Calculated properties

DD-r²SCANH with spin-orbit coupling run on Bi2O3 [P-3m1] finished: excess of the smallest direct bandgap over the fundamental bandgap at the DD-r2SCANH level = 0.49 eV
DD-r²SCANH with spin-orbit coupling run on NaNbO3 [P63/mmc] finished: excess of the smallest direct bandgap over the fundamental bandgap at the DD-r2SCANH level = 0.00 eV